DFT results

one additional H atom incorporated in an amorphous Ru<sub>37</sub>Ta<sub>37</sub>N<sub>26</sub> matrix, average over simulation cells, zero-point energy not included
functional: PBEsol on rescaled r²SCAN geometries
remark: not checked against measurements; a learned potential made the glass
solution energy at the most stable site (per atom, from H2 gas): -0.45 eV

wet-etch reaction in which aqueous F⁻ breaks the Si-Si bond of silicon modeled as a Si(SiH<sub>3</sub>)(OH)<sub>2</sub>-SiH<sub>3</sub> cluster, microsolvated by 4 extra waters, 1 mol/L etchant, associative route
functional: ωB97M-V/SMD//B3LYP-D4
remark: this method missed its lab check
gas-phase electronic part of the Gibbs energy barrier at 25 °C: -70.2 kJ/mol
continuum solvation part of the Gibbs energy barrier at 25 °C: 39.4 kJ/mol
zero-point part of the Gibbs energy barrier at 25 °C: 11.9 kJ/mol
thermal enthalpy part of the Gibbs energy barrier at 25 °C: -2.4 kJ/mol
entropic (-TΔS) part of the Gibbs energy barrier at 25 °C: 59.9 kJ/mol